gaseous CrCp(CO)(NO), name: carbonyl(cyclopentadienyl)(nitrosyl)chromium | ωB97X-D3(BJ) | shortest Cr–C bond length (central atom to ligand) 1.981 Å | largest Cr–C separation between centre and ligand 2.265 Å | chromium–nitrogen distance 1.739 Å | ∠(C–Cr–Cp_cent) 134 ° | C–Cr–N angle 89 ° | ∠Cp–Cr–N 136 °